At the r²SCAN level, a neutral nickel-on-silver antisite (site 1 of 2) in monoclinic Ag3Ni3O8Te in C2/m, monoclinic (30 atoms/cell) shows an average outward displacement of the defect's nearest neighbors of -0.355 Å and a largest host-atom relaxation distance of 0.355 Å. At the MACE-MPA-0 (machine-learned potential) level, a neutral As vacancy (site 3 of 3) in La2Co3PtAs4 in P-4m2 (30-atom cell, from the pure elements) shows a formation energy E_f of 3.13 eV. At the r²SCAN level, triclinic N7Ti3Zr4 in P-1, triclinic shows a D(E) averaged from about 0.4 eV below to about 0.4 eV above EF of 0.373 states/eV per atom. According to PBEsol, a sodium-on-zirconium substitution in t-zirconia (1 out of 8) has a net spin magnetization integrated over the cell of 3 Bohr magnetons and a largest single-site spin moment (m_max) of 0.225 Bohr magnetons. According to LDA, monoclinic Cd2Mg2S3Se in Cm, monoclinic (remark: doubtful: it includes the strain energy of another functional's geometry) has a formation energy per atom of -1.00 eV per atom. At the optB86b-vdW level, monoclinic MoSSe9Ta4 in Cm, monoclinic shows a D(E) averaged from about 0.4 eV below to about 0.4 eV above EF of 0.552 states/eV per atom. At the r²SCAN level, the (100) surface plane of monoclinic GeMg2O8Sn2 in C2/m, monoclinic (5.0 Å thick film) shows a surface energy per unit area of 0.67 J m-2. According to HSE06, the (100) surface plane of tetragonal Ag3Zr4 in I4/mmm, tetragonal (5.0 Å thick film) has a D(E) averaged from about 0.2 eV below to about 0.2 eV above EF of 0.966 states/eV per atom. At the PBEsol level, the (0001) surface plane of rhombohedral AgPt4 in R-3m, rhombohedral (11.6 Å thick film) shows a surface energy per unit area of 1.93 J m-2. According to PET-MAD-S 1.6 (machine-learned potential), the (110) surface plane of tetragonal ordered PbS0.5Se0.5 in I4_1/amd, tetragonal (10.6 Å thick film) has a surface energy per unit area of 0.49 J m-2. According to HSE06, a sulfur-on-chlorine substitution in tetragonal cesium sodium iron chloride in I4/mmm, tetragonal (1 out of 18) has a substitution energy E_sub of 3.10 eV. At the vdW-DF2 level, the (110) surface of NiCuAl2 in Fm-3m (10.3 Å film) shows a D(E) averaged from about 0.2 eV below to about 0.2 eV above EF of 0.355 states/eV per atom.